First-principles data

According to r2SCAN, hexagonal BaPt3Si2 in P6/mmm, No. 191 (in the BaPt3Ge2 lattice) has a Drude plasma energy (mean over directions) of 5.415 eV, a Drude plasma energy (in the basal plane) of 4.159 eV, a Drude plasma energy (along c) of 7.305 eV, a resistivity times mean free path, ρλ (mean over directions) of 13.29 10⁻¹⁶ Ω m², a resistivity times mean free path, ρλ (in the basal plane) of 18.43 10⁻¹⁶ Ω m² and a resistivity times mean free path, ρλ (along c) of 8.532 10⁻¹⁶ Ω m².

At the r2SCAN level, orthorhombic ZrTa3Si2 in Fmm2, No. 42 (remark: doubtful) shows a Drude plasma energy (mean over directions) of 3.898 eV.

At the r2SCAN level, RuNiAgAl2 in I4mm (+2.25% biaxial strain in the (001) plane, other dimensions held) shows a Drude plasma energy (mean over directions) of 4.772 eV, a Drude plasma energy (in the basal plane) of 4.987 eV, a Drude plasma energy (along c) of 4.312 eV, a resistivity times mean free path, ρλ (mean over directions) of 13.12 10⁻¹⁶ Ω m², a resistivity times mean free path, ρλ (in the basal plane) of 11.75 10⁻¹⁶ Ω m² and a resistivity times mean free path, ρλ (along c) of 17.11 10⁻¹⁶ Ω m².

At the r2SCAN level, trigonal In2AlAs3 in P-3m1, No. 164 shows a Drude plasma energy (mean over directions) of 5.588 eV, a Drude plasma energy (in the basal plane) of 5.509 eV, a Drude plasma energy (along c) of 5.742 eV, a resistivity times mean free path, ρλ (mean over directions) of 12.18 10⁻¹⁶ Ω m², a resistivity times mean free path, ρλ (in the basal plane) of 12.66 10⁻¹⁶ Ω m² and a resistivity times mean free path, ρλ (along c) of 11.32 10⁻¹⁶ Ω m².

According to PBEsol, tetragonal Ti3Nb2Au in P4/mmm, No. 123 has a Drude plasma energy (mean over directions) of 4.922 eV, a Drude plasma energy (in the basal plane) of 5.521 eV, a Drude plasma energy (along c) of 3.422 eV, a resistivity times mean free path, ρλ (mean over directions) of 6.948 10⁻¹⁶ Ω m², a resistivity times mean free path, ρλ (in the basal plane) of 5.540 10⁻¹⁶ Ω m² and a resistivity times mean free path, ρλ (along c) of 14.12 10⁻¹⁶ Ω m².

At the PBEsol level, TiPt2 in Cmcm (remark: doubtful) shows a Drude plasma energy (mean over directions) of 3.992 eV.

At the PBEsol level, La2Cu2GeSn in P-6m2 (remark: doubtful) shows a Drude plasma energy (mean over directions) of 2.310 eV, a Drude plasma energy (along c) of 1.259 eV, a resistivity times mean free path, ρλ (mean over directions) of 43.62 10⁻¹⁶ Ω m² and a resistivity times mean free path, ρλ (along c) of 94.84 10⁻¹⁶ Ω m².

At the r2SCAN level, Zn2Al in P-3m1 shows a Drude plasma energy (mean over directions) of 9.248 eV, a Drude plasma energy (in the basal plane) of 9.886 eV, a Drude plasma energy (along c) of 7.818 eV and a resistivity times mean free path, ρλ (in the basal plane) of 7.646 10⁻¹⁶ Ω m².

According to r2SCAN, Sr2Si3Al in P-6m2 (on the lattice of Sr2Ga3Al) has a Drude plasma energy (mean over directions) of 4.367 eV, a Drude plasma energy (in the basal plane) of 5.043 eV, a Drude plasma energy (along c) of 2.520 eV, a resistivity times mean free path, ρλ (mean over directions) of 18.88 10⁻¹⁶ Ω m², a resistivity times mean free path, ρλ (in the basal plane) of 14.60 10⁻¹⁶ Ω m² and a resistivity times mean free path, ρλ (along c) of 45.62 10⁻¹⁶ Ω m².

According to PBEsol, ZnCd2 in Fm-3m (on the lattice of ZnSn2) has a Drude plasma energy (mean over directions) of 7.832 eV and a resistivity times mean free path, ρλ (mean over directions) of 9.972 10⁻¹⁶ Ω m².

According to PBEsol, cubic RuLiZn2 in Fm-3m, No. 225 has a Drude plasma energy (mean over directions) of 5.311 eV, a resistivity times mean free path, ρλ (mean over directions) of 10.35 10⁻¹⁶ Ω m² and a Poisson's ratio (Hill average) of 0.345.

At the r2SCAN level, orthorhombic NbWB in Cmcm, No. 63 (remark: doubtful) shows a Drude plasma energy (mean over directions) of 4.450 eV.